DFT results

We ran HSE06@PBE on Hf2SnGeO8 in Immm (+2.4% uniaxial strain along [100], other dimensions held) and found that its computed band gap is 3.58 eV.